Within ωB97X-D3(BJ), gaseous Zn(OiPr) (name: isopropoxozinc) is found to have a Hirshfeld charge on the Zn atom of 0.35 e, a Hirshfeld charge on the isopropoxo ligand of -0.35 e, a Hirshfeld spin population on the Zn atom of 0.85 and a Hirshfeld spin population on the isopropoxo ligand of 0.15.
gaseous ZnMe(StBu) (name: (tert-butanethiolato)(methyl)zinc) was studied in ωB97X-D3(BJ), where its Hirshfeld charge on the Zn atom equals 0.45 e, its Hirshfeld charge on the methyl ligand equals -0.21 e and its Hirshfeld charge on the tert-butanethiolato ligand equals -0.24 e.
Within ωB97X-D3(BJ), gaseous Zn(NEtMe)⁺ (triplet, cation of: (ethylmethylamido)zinc) (remark: the ion is at best metastable) is found to have a Hirshfeld charge on the Zn atom of 0.55 e, a Hirshfeld charge on the ethylmethylamido ligand of 0.45 e, a Hirshfeld spin population on the Zn atom of 0.88 and a Hirshfeld spin population on the ethylmethylamido ligand of 1.12.
gaseous ZnMe(OEt)⁻ (doublet, anion of: ethoxo(methyl)zinc) was studied in ωB97X-D3(BJ) (remark: the ion is at best metastable), where its Hirshfeld charge on the Zn atom equals 0.01 e, its Hirshfeld charge on the methyl ligand equals -0.41 e, its Hirshfeld charge on the ethoxo ligand equals -0.60 e, its Hirshfeld spin population on the Zn atom equals 0.71, its Hirshfeld spin population on the methyl ligand equals 0.15 and its Hirshfeld spin population on the ethoxo ligand equals 0.14.
Within ωB97X-D3(BJ), gaseous ZnEt(OMe)⁺ (doublet, cation of: ethyl(methoxo)zinc) is found to have a Hirshfeld charge on the Zn atom of 0.67 e, a Hirshfeld charge on the ethyl ligand of 0.00 e, a Hirshfeld charge on the methoxo ligand of 0.34 e, a Hirshfeld spin population on the Zn atom of 0.03, a Hirshfeld spin population on the ethyl ligand of -0.01 and a Hirshfeld spin population on the methoxo ligand of 0.98.
gaseous ZnHBr⁻ (doublet, anion of: bromohydridozinc) was studied in ωB97X-D3(BJ), where its Hirshfeld charge on the Zn atom equals -0.18 e, its Hirshfeld charge on the H atom equals -0.26 e, its Hirshfeld charge on the Br atom equals -0.57 e, its Hirshfeld spin population on the Zn atom equals 0.79, its Hirshfeld spin population on the H atom equals 0.12 and its Hirshfeld spin population on the Br atom equals 0.09.
Within ωB97X-D3(BJ), gaseous Zn(CF3)⁻ (singlet, anion of: (trifluoromethyl)zinc) is found to have a Hirshfeld charge on the Zn atom of -0.36 e and a Hirshfeld charge on the trifluoromethyl ligand of -0.64 e.
gaseous ZnCl(NSi2H6)⁻ (doublet, anion of: chloro(disilylamido)zinc) was studied in ωB97X-D3(BJ), where its Hirshfeld charge on the Zn atom equals 0.14 e, its Hirshfeld charge on the Cl atom equals -0.46 e, its Hirshfeld charge on the disilylamido ligand equals -0.68 e, its Hirshfeld spin population on the Zn atom equals 0.77, its Hirshfeld spin population on the Cl atom equals 0.08 and its Hirshfeld spin population on the disilylamido ligand equals 0.14.
Within ωB97X-D3(BJ), gaseous ZnPh2 (name: diphenylzinc) is found to have a Hirshfeld charge on the Zn atom of 0.49 e and a Hirshfeld charge on each phenyl ligand of -0.25 e.
gaseous ZnEt(iPr) (name: ethyl(isopropyl)zinc) was studied in ωB97X-D3(BJ), where its Hirshfeld charge on the Zn atom equals 0.48 e, its Hirshfeld charge on the ethyl ligand equals -0.24 e and its Hirshfeld charge on the isopropyl ligand equals -0.24 e.
gaseous ZnMe(NCO) (name: (isocyanato)(methyl)zinc) was studied in ωB97X-D3(BJ), where its Hirshfeld charge on the Zn atom equals 0.60 e, its Hirshfeld charge on the methyl ligand equals -0.19 e and its Hirshfeld charge on the isocyanato ligand equals -0.42 e.
Within ωB97X-D3(BJ), gaseous ZnH(OtBu) (name: (tert-butoxo)hydridozinc) is found to have a Hirshfeld charge on the Zn atom of 0.47 e, a Hirshfeld charge on the lone H on the central Zn of -0.15 e and a Hirshfeld charge on the tert-butoxo ligand of -0.32 e.
Within ωB97X-D3(BJ), gaseous Zn(allyl)2⁺ (doublet, cation of: bis(allyl)zinc) is found to have a Hirshfeld charge on the Zn atom of 0.59 e, a Hirshfeld charge on each allyl ligand of 0.20 e, a Hirshfeld spin population on the Zn atom of 0.02 and a Hirshfeld spin population on each allyl ligand of 0.49.
gaseous ZnPh⁻ (singlet, anion of: phenylzinc) was studied in ωB97X-D3(BJ), where its Hirshfeld charge on the Zn atom equals -0.38 e and its Hirshfeld charge on the phenyl ligand equals -0.62 e.
Within ωB97X-D3(BJ), gaseous ZnCl(NC4H8) (name: chloro(pyrrolidino)zinc) is found to have a Hirshfeld charge on the Zn atom of 0.55 e, a Hirshfeld charge on the Cl atom of -0.31 e and a Hirshfeld charge on the pyrrolidino ligand of -0.24 e.
Within ωB97X-D3(BJ), gaseous Zn(nPr)⁺ (singlet, cation of: propylzinc) is found to have a Hirshfeld charge on the Zn atom of 0.77 e and a Hirshfeld charge on the propyl ligand of 0.23 e.